- bare MgO(100), ordered monolayer of the alcohol C4H10O (R-OH → RO* + H*, R = butyl, H* on a surface anion), 3.79 molecules per nm², 1 per cell: optB88-vdW on rev-vdW-DF2 geometries (remark: this kind of calculation missed its lab check; such changes were mostly too negative; protons moved, so the layer isn't quite the equation's product) work function shift ΔΦ on coating (vacuum-level step, excluding band bending) -0.38 eV
- bare WC(0001), ending in W, ordered monolayer of the amine C4H11N (R-NH2 → RNH2*, R = butyl), 4.55 molecules per nm², 1 per cell: rev-vdW-DF2 (remark: this kind of calculation missed its lab check; such changes were mostly too negative) Φ_coated − Φ_uncoated -2.76 eV
- bare GaN(10-10), ordered monolayer of the carboxylic acid C13H10O2 (R-COOH → RCOO* + H*, R = biphenyl-4-yl, H* on a surface anion), 4.06 molecules per nm², 2 per cell: r2SCAN+rVV10 on rev-vdW-DF2 geometries (remark: this kind of calculation missed its lab check; such changes were mostly too negative) work function shift ΔΦ on coating (vacuum-level step, excluding band bending) -1.29 eV
- bare TiN(100), ordered monolayer of the alcohol C10H5F17O (R-OH → RO* + ½ H2, R = 1H,1H,2H,2H-perfluorodecyl), 3.2 molecules per nm², 2 per cell: r2SCAN+rVV10 on rev-vdW-DF2 geometries (remark: this kind of calculation missed its lab check; such changes were mostly too negative) Φ_coated − Φ_uncoated 1.00 eV
- uncovered β-Ga2O3 (010) surface, ordered monolayer of the thiol C10H5F17S (R-SH → RS* + H*, R = 1H,1H,2H,2H-perfluorodecyl, H* on a surface anion), 2.91 molecules per nm², 2 per cell: rev-vdW-DF2 (remark: this kind of calculation missed its lab check; such changes were mostly too negative) work function shift ΔΦ on coating (vacuum-level step, excluding band bending) -0.03 eV
- (111) face of bare nickel, ordered monolayer of the amine C4H11N (R-NH2 → RNH2*, R = butyl), 4.81 molecules per nm², 1 per cell: optB88-vdW on rev-vdW-DF2 geometries (remark: this kind of calculation missed its lab check; such changes were mostly too negative; noisy by about 0.05 eV) Φ_coated − Φ_uncoated -3.14 eV
- bare TiC(100), ordered monolayer of the carboxylic acid C13H26O2 (R-COOH → RCOO* + ½ H2, R = dodecyl), 3.57 molecules per nm², 1 per cell: optB88-vdW on rev-vdW-DF2 geometries (remark: this kind of calculation missed its lab check; such changes were mostly too negative; noisy by about 0.05 eV) Φ_coated − Φ_uncoated -0.39 eV
- (111) face of bare rhodium, ordered monolayer of the thiol C7H8S (R-SH → RS* + ½ H2, R = benzyl), 3.22 molecules per nm², 1 per cell: optB88-vdW on rev-vdW-DF2 geometries (remark: this kind of calculation missed its lab check; such changes were mostly too negative; noisy by about 0.05 eV) Φ_coated − Φ_uncoated -1.36 eV
- (111) face of bare platinum, ordered monolayer of the alkyne C12H5F17 (R-C≡CH → RCC* + ½ H2, R = 1H,1H,2H,2H-perfluorodecyl), 2.5 molecules per nm², 1 per cell: optB88-vdW on rev-vdW-DF2 geometries (remark: this kind of calculation missed its lab check; such changes were mostly too negative; noisy by about 0.05 eV) Φ_coated − Φ_uncoated -0.63 eV
- unmodified RuAl (110) surface, ordered monolayer of the thiol C2H6S (R-SH → RS* + ½ H2, R = ethyl), 3.19 molecules per nm², 2 per cell: optB88-vdW on rev-vdW-DF2 geometries (remark: this kind of calculation missed its lab check; r2SCAN+rVV10's magnetism here may be an artefact; such changes were mostly too negative; noisy by about 0.05 eV) Φ_coated − Φ_uncoated -1.04 eV
- bare tetragonal W2N(001), of the β-Mo2N type, ordered monolayer of the thiol C12H26S (R-SH → RS* + ½ H2, R = dodecyl), 5.46 molecules per nm², 1 per cell: BEEF-vdW on rev-vdW-DF2 geometries (remark: this kind of calculation missed its lab check; such changes were mostly too negative) Φ_coated − Φ_uncoated -0.74 eV
- (110) face of bare tantalum, ordered monolayer of the thiol C7H8S (R-SH → RS* + ½ H2, R = benzyl), 4.35 molecules per nm², 2 per cell: r2SCAN+rVV10 on rev-vdW-DF2 geometries (remark: this kind of calculation missed its lab check; such changes were mostly too negative; a packing with broken molecules is lower, so the layer may not last) Φ_coated − Φ_uncoated -2.07 eV